Computed values

bixbyite indium sesquioxide, In vacancy, charge -2, spin 1/2, on the In site with 6 O at a mean 2.19 Å, about C1 symmetry, nucleus: In with 6 O at 2.09 to 2.28 Å, 4.91 Å from the atom with the most spin by HSE06 hybrid DFT (remark: this charge is never the stable one; the isotropic part lacks core polarization) -> isotropic ¹¹⁵In hyperfine coupling a -20.0 MHz, axial ¹¹⁵In hyperfine coupling b (A∥ = a + 2b) 0.57 MHz